Computed values

Nd3Ni6Ga2 (Im-3m) by DFT (r2SCAN) -> Im ε$_{inter}$ at ħω = 0.5 eV 96, Im ε$_{inter}$ at ħω = 0.75 eV 62, Im ε$_{inter}$ at ħω = 1 eV 39, Im ε$_{inter}$ at ħω = 1.25 eV 32, Im ε$_{inter}$ at ħω = 1.5 eV 38, Im ε$_{inter}$ at ħω = 2 eV 24